First-principles data

triclinic MnAu$_2$Ag$_6$ [P-1], +2% uniaxial strain along [100]; WC; net spin moment: 0.47 μ_B/atom
trigonal NbVS$_2$Se$_2$ [P-3m1], spins alternating (0001) planes; rVV10; net spin moment: 0.00 μ_B/atom
Sr4Cr3O10 [I4/mmm], +1.6% biaxial strain in the (001) plane; DFT (PBEsol) (remark: not the ground state); net spin moment: 0.35 μ_B/atom
H6VO3F3 [R3m]; DFT (PBEsol); net spin moment: 0.15 μ_B/atom
triclinic V$_3$Mn$_2$ReCo$_3$Pt$_3$ [P-1], -1.5% biaxial strain in the (100) plane; DFT (PBEsol) (remark: doubtful); net spin moment: 0.26 μ_B/atom
YRu2Hg3 [P6/mmm], on the lattice of YRu2Zn3; r2SCAN meta-GGA; net spin moment: 0.27 μ_B/atom
CoI$_2$, two-dimensional (2D) nanosheet, on the lattice of CdI2; DFT (PBEsol); net spin moment: 1.00 μ_B/atom
NpAl3 [Pm-3m]; DFT (PBEsol) (remark: not the ground state); net spin moment: 0.97 μ_B/atom